Calculated properties

an adlayer of N(CH3)2 on Mo/N-terminated β-Mo2N(001), 1.08 nm² cell by RPBE//rev-vdW-DF2 (remark: not checked against measurements) → mean formation energy per adsorbate (0.9 per nm², against CH4(g), NH3(g) and H2(g)) 2.11 eV, mean formation energy per adsorbate (1.9 per nm², against CH4(g), NH3(g) and H2(g)) 2.17 eV, mean formation energy per adsorbate (2.8 per nm², against CH4(g), NH3(g) and H2(g)) 2.23 eV, mean formation energy per adsorbate (3.7 per nm², against CH4(g), NH3(g) and H2(g)) 2.27 eV, mean formation energy per adsorbate (4.6 per nm², against CH4(g), NH3(g) and H2(g)) 2.41 eV, mean formation energy per adsorbate (5.6 per nm², against CH4(g), NH3(g) and H2(g)) 2.75 eV
Si-terminated RhSi(011) surface (MnP type, axes b < a < c) with adsorbed N atoms, 1.58 nm² of surface per periodic cell by optB88-vdW//rev-vdW-DF2 (remark: not checked against measurements; the surface itself rearranges; at best metastable in rev-vdW-DF2) → mean formation energy per adsorbate (13.9 per nm², against N2(g)) 0.68 eV
CH3C adsorbed on Al/Ni-terminated NiAl(110), 0.94 nm² of surface per periodic cell by optB88-vdW//rev-vdW-DF2 (remark: not checked against measurements) → mean formation energy per adsorbate (7.5 per nm², against CH4(g) and H2(g)) 2.21 eV, mean formation energy per adsorbate (8.5 per nm², against CH4(g) and H2(g)) 2.24 eV, mean formation energy per adsorbate (9.6 per nm², against CH4(g) and H2(g)) 2.54 eV
Co/Si-terminated CoSi2(110) with an adlayer of N atoms, 1.21 nm² of surface per periodic cell by optB88-vdW//rev-vdW-DF2 (remark: not checked against measurements; the surface itself rearranges) → mean formation energy per adsorbate (4.9 per nm², against N2(g)) -0.60 eV, mean formation energy per adsorbate (15.7 per nm², against N2(g)) -0.53 eV
nitrogen adatom layer on the aluminum-terminated Al3Ti(110) surface, 1.4 nm² of surface per periodic cell by rev-vdW-DF2 (remark: not checked against measurements; lies above a mixture of thinner and denser layers in rev-vdW-DF2) → mean formation energy per adsorbate (2.1 per nm², against N2(g)) -1.40 eV, mean formation energy per adsorbate (4.3 per nm², against N2(g)) -1.30 eV
F adatom overlayer on Ir(111), 1.03 nm² of surface per periodic cell by rev-vdW-DF2 → mean formation energy per adsorbate (13.6 per nm², against F2(g)) -2.41 eV, mean formation energy per adsorbate (15.5 per nm², against F2(g)) -2.41 eV, mean formation energy per adsorbate (17.4 per nm², against F2(g)) -2.04 eV
an adlayer of atomic P on Ru/Si-terminated CsCl-type RuSi(110), 0.97 nm² cell by r2SCAN+rVV10//rev-vdW-DF2 (remark: not checked against measurements) → mean formation energy per adsorbate (1.0 per nm², against PH3(g) and H2(g)) -0.80 eV, mean formation energy per adsorbate (4.1 per nm², against PH3(g) and H2(g)) -0.85 eV, mean formation energy per adsorbate (6.2 per nm², against PH3(g) and H2(g)) -0.82 eV, mean formation energy per adsorbate (8.2 per nm², against PH3(g) and H2(g)) -0.77 eV, mean formation energy per adsorbate (10.3 per nm², against PH3(g) and H2(g)) -0.70 eV, mean formation energy per adsorbate (14.4 per nm², against PH3(g) and H2(g)) -0.45 eV
SiH3 on Rh(211), 1.07 nm² of surface per periodic cell by rev-vdW-DF2 → mean formation energy per adsorbate (2.8 per nm², against SiH4(g) and H2(g)) -2.84 eV